LAK on r2SCAN geometries gives GaN (P63mc) with Sn on 6.25% of the N sites (2.7×10²¹ cm⁻³) (periodic array of neutral dopants, at the undoped r2SCAN lattice, no spin-orbit coupling) (remark: not checked against measurements) a Sn share of the CB edge of 0.8 % and a spin splitting at the bottom of the conduction band (E_minority − E_majority) of 0.021 eV.